Simulation summary

compound, symmetry, system, functional, remark, energy relative to the P-3m1 order with 25% unlike pairs [meV/atom]
trigonal AuGa2PdZr2, P-3m1, "P-3m1 ordering, 38% unlike pairs", r2SCAN meta-GGA, doubtful: it includes the strain energy of another functional's geometry, -5.657
orthorhombic Ag2RbTe2Tl, Pnnm, "P2/m ordering, 75% unlike pairs", PET-OMAD-S (machine-learned potential), doubtful: a label or description may not fit the structure that was computed, 15.32
trigonal CaO2Sr, P-3m1, "P-3m1 ordering, 38% unlike pairs", DFT (PBEsol), -, -0.563
orthorhombic Ag2RbSe2Tl, Pmma, -, mBEEF, doubtful: it includes the strain energy of another functional's geometry, 9.538